crystal  space group  measured  functional  enthalpy of formation [eV atom⁻¹]
zinc blende LiCl  -  LiCl (NaCl structure, Fm-3m): formation enthalpy = -96 kcal/mol (298 K)  r2SCAN  -2.1
Mn3Co2Si3  P63/mcm  -  r2SCAN  -0.4
MnP  Fm-3m  MnP (Pnma): formation enthalpy = -27 kcal/mol (298 K)  r2SCAN  -0.5
MnLaSiF  R-3m, #166  -  r2SCAN  -1.7
BaCaSiO4  I-4  -  r2SCAN  -3.1
Ni<sub>3</sub>Mn<sub>2</sub>Ge  P4/nmm, #129  -  r2SCAN  -0.3
LaMnAsO  Cmcm  -  r2SCAN+rVV10  -1.9
zinc blende MnSe  -  MnSe (α, Fm-3m): formation enthalpy = -174.2 kJ/mol (298.15 K, weighted average of high-temperature measurements, vapour pressure and emf)  r2SCAN  -0.9
Ra<sub>4</sub>Sb<sub>2</sub>O  I4mm, #107  -  r2SCAN+rVV10  -1.6
AlBeMn<sub>2</sub>  Fm-3m, #225  -  r2SCAN  -0.1
AlBa<sub>2</sub>F<sub>7</sub>  P4<sub>2</sub>/m, #84  -  r2SCAN  -4.1
CoMnB  P4/mbm, #127  -  r2SCAN  -0.3